DFT results

AM05 predicts that Ca3SnGe2Te6 (space group P1) has a hole mass (harmonic mean over directions) of 0.150 m_e.
hybrid DFT (HSE06) gives PdAgC<sub>2</sub> (space group R-3m, No. 166) a volume of 12 Å³ per atom.
DFT (r2SCAN) gives TiPdCu (space group I4mm, No. 107) (keeping the HfPdCu lattice) a density of states within about 0.2 eV of the Fermi level of 0.552 states/eV per atom, a mean Fermi velocity of 3.251 10⁵ m/s, a Drude plasma energy (mean over directions) of 3.522 eV, a Drude plasma energy (in the basal plane) of 3.669 eV, a Drude plasma energy (along c) of 3.207 eV and a resistivity times mean free path, ρλ (mean over directions) of 15.88 10⁻¹⁶ Ω m².
DFT (r2SCAN) predicts that Sc<sub>6</sub>Co<sub>3</sub>IrSn<sub>2</sub> (space group I4mm, No. 107) (remark: doubtful: it relaxed to a cell whose proportions differ from the given one's by over 8%) has a density of states within about 0.4 eV of the Fermi level of 0.346 states/eV per atom, a spin polarisation near the Fermi level of 33.56 %, a shear modulus (Hill average) of 52.12 GPa, a Young's modulus (Hill average) of 133.1 GPa, a highest zone-centre vibration of the computed cell of 296.8 cm⁻¹ and a largest spin moment on one atom of 1.557 μB.
rVV10 gives HgCN<sub>2</sub> (space group P2<sub>1</sub>/c, No. 14) (under uniaxial strain of -1.2% in the [001] direction) (remark: without LO-TO splitting) a highest zone-center phonon frequency of 2026 cm⁻¹.
DFT (r2SCAN) predicts that Na3GaP2O8 (space group C2/m) has a lowest optical phonon at the zone centre (negative if imaginary) of 75.58 cm⁻¹, a mean electronic relative permittivity of 2.625 and a long-wavelength refractive index (mean over directions) of 1.620.
DFT-PBEsol gives SrMgSe2 (space group R3m) a bulk modulus of 53 GPa.
r²SCAN+D3(BJ) predicts that ZrSnSSe<sub>3</sub> (space group P3m1, No. 156) (under an applied pressure of 1 GPa) (remark: without LO-TO splitting) has a highest zone-center phonon frequency of 314 cm⁻¹.
hybrid DFT (HSE06) predicts that Ta3PtN (space group Pmmm) has a theoretical band gap of 0.0 eV.
hybrid DFT (HSE06) gives Ca<sub>3</sub>MgO<sub>4</sub> (space group Cmmm, No. 65) (+1.6% [001] uniaxial strain, lateral dimensions fixed) a theoretical band gap of 5.6 eV.
PET-OMat-S (machine-learned potential) gives Y<sub>2</sub>Ni<sub>4</sub>Si<sub>2</sub>AsP (space group Amm2, No. 38) a transverse speed of sound in a polycrystal of 3.239 km/s and an elastic Debye temperature of 436.5 K.
DFT-PBEsol predicts that TaIrSi (space group F-43m, No. 216) has a theoretical smallest direct gap of 1.357 eV.
PET-OMAD-S (machine-learned potential) gives ScGe<sub>2</sub>TaO<sub>6</sub> (space group Amm2, No. 38) a shear modulus (Hill average) of 34.75 GPa, a Young's modulus (Hill average) of 93.92 GPa, a Poisson's ratio (Hill average) of 0.351, a longitudinal speed of sound in a polycrystal of 5.080 km/s, a transverse speed of sound in a polycrystal of 2.431 km/s and an elastic Debye temperature of 344.5 K.
rVV10 predicts that CO (space group P213) has a volume of 20 Å³ per atom.
DFT-PBEsol predicts that Cu<sub>2</sub>B<sub>2</sub>STe<sub>3</sub> (space group C2, No. 5) (remark: doubtful) has a mean electronic relative permittivity of 11.88 and a long-wavelength refractive index (mean over directions) of 3.447.
HLE17 gives ScSbO<sub>3</sub> (space group R3m, No. 160) (keeping the InSbO<sub>3</sub> lattice) a theoretical smallest direct gap of 4.380 eV.